Computed values

* a-Zr41Si11N48, spin polarization off, neighbour list from summed covalent radii with a 0.45 Å margin: r2SCAN meta-GGA (remark: a learned potential made the glass) average number of Si neighbors per Zr atom 1.38, mean number of Zr nearest neighbors per Zr atom 8.83